Li4WO5 (P-1) by HSE06 hybrid DFT => total magnetic moment per atom 0.00 Bohr magnetons per atom
tetragonal B2LiRu2 (I4_1/amd, No. 141) by r2SCAN meta-GGA => total magnetic moment per atom 0.00 Bohr magnetons per atom
trigonal CeIrSb (P3m1, No. 156) by r2SCAN meta-GGA => total magnetic moment per atom 0.00 Bohr magnetons per atom
layered LiO2Rh by r2SCAN meta-GGA => total magnetic moment per atom 0.00 Bohr magnetons per atom
LuFe4P12 (Im-3) by r2SCAN meta-GGA => total magnetic moment per atom 0.00 Bohr magnetons per atom
RhSCl (P63mc) by r2SCAN meta-GGA => total magnetic moment per atom 0.00 Bohr magnetons per atom
cubic F3NaRa (Pm-3m, No. 221) by r2SCAN+rVV10 => total magnetic moment per atom 0.00 Bohr magnetons per atom
tetragonal sodium orthoniobate (I-42m, No. 121) by r2SCAN meta-GGA => total magnetic moment per atom 0.00 Bohr magnetons per atom
ScHfAl3C4 (P63mc) by r2SCAN meta-GGA => total magnetic moment per atom 0.00 Bohr magnetons per atom
tetragonal thorium ditelluride (P4/nmm, No. 129) by r2SCAN+D4 => total magnetic moment per atom 0.00 Bohr magnetons per atom
Rb2WO4 (C2/m) by r2SCAN meta-GGA => total magnetic moment per atom 0.00 Bohr magnetons per atom
monoclinic Br2I7K3Sb2 (C2, No. 5) by r2SCAN meta-GGA => total magnetic moment per atom 0.00 Bohr magnetons per atom
ReAuP4 (C2/m) by r2SCAN meta-GGA => total magnetic moment per atom 0.00 Bohr magnetons per atom
monoclinic B3H4N3Si (C2, No. 5) by r2SCAN+rVV10 => total magnetic moment per atom 0.00 Bohr magnetons per atom
orthorhombic ClI2Sc (Immm, No. 71) by r2SCAN+rVV10 => total magnetic moment per atom 0.00 Bohr magnetons per atom
orthorhombic BaCuNaO3 (Cmcm, No. 63) by r2SCAN+rVV10 => total magnetic moment per atom 0.00 Bohr magnetons per atom
monoclinic Ga2N8Si5 (Pm, No. 6) by r2SCAN meta-GGA => total magnetic moment per atom 0.00 Bohr magnetons per atom
hexagonal HPd3Y (P6_3/mmc, No. 194) by r2SCAN meta-GGA => total magnetic moment per atom 0.00 Bohr magnetons per atom
rhombohedral Ag2Ba2I (R-3m, No. 166) by r2SCAN+rVV10 => total magnetic moment per atom 0.00 Bohr magnetons per atom
orthorhombic ISeY (Pmmn, No. 59) by HSE06+D3 => total magnetic moment per atom 0.00 Bohr magnetons per atom
monoclinic AsCsHg (C2/m, No. 12) by r2SCAN meta-GGA => total magnetic moment per atom 0.00 Bohr magnetons per atom
tetragonal zinc gallium selenide (P-42m, No. 111) by r2SCAN+rVV10 => total magnetic moment per atom 0.00 Bohr magnetons per atom
tetragonal HfMgN2 (I4_1/amd, No. 141) by HSE06 hybrid DFT => total magnetic moment per atom 0.00 Bohr magnetons per atom
hexagonal BeLiSb (P6_3mc, No. 186) by r2SCAN+rVV10 => total magnetic moment per atom 0.00 Bohr magnetons per atom
rhombohedral NSTa (R-3m, No. 166) by r2SCAN meta-GGA => total magnetic moment per atom 0.00 Bohr magnetons per atom
HfTaMo (I4mm) by r2SCAN meta-GGA => total magnetic moment per atom 0.00 Bohr magnetons per atom
monoclinic silver telluride by r2SCAN+rVV10 => total magnetic moment per atom 0.00 Bohr magnetons per atom
triclinic BNaO7P2 (P-1, No. 2) by r2SCAN+rVV10 => total magnetic moment per atom 0.00 Bohr magnetons per atom
SbBr2 (C2/m) by r2SCAN+D4 => total magnetic moment per atom 0.00 Bohr magnetons per atom
tetragonal Cd2InSr (I4/mcm, No. 140) by r2SCAN meta-GGA => total magnetic moment per atom 0.00 Bohr magnetons per atom
orthorhombic Hf2O (Pnnm, No. 58) by r2SCAN meta-GGA => total magnetic moment per atom 0.00 Bohr magnetons per atom
rhombohedral C3Ca3CoN3 (R-3c, No. 167) by r2SCAN meta-GGA => total magnetic moment per atom 0.00 Bohr magnetons per atom